First-principles data

| Crystal | Case | Theory | Remark | Length of the shortest adsorbate-to-surface Cl-Ta bond [Å] |
|---|---|---|---|---|
| HCl on the bare Ta-terminated θ-TaN(0001) surface | coverage 1.12 per nm², intact | vdW-DF2 | the surface is metastable, as it has a lower form; at best metastable, as a reacted form is lower in r2SCAN+rVV10 | 2.92 |